First-principles data

Formula, System, Functional, Remark, Shortest bond length Hf-O [Å], Longest bond length Hf-O [Å], Bond length Hf-O (to the adsorbate) [Å]
bare amorphous HfO2, "surface Hf atom (bonded to 5 O, and to O of the adsorbate; 1.7 Å below the adsorbate-free surface's top heavy atom) beside intact adsorbed MeOH, coverage 0.84 per nm²", r²SCAN+rVV10, "one small patch, and a learned potential made the glass; at best metastable, as a reacted form is lower", 2.01, 2.22, 2.20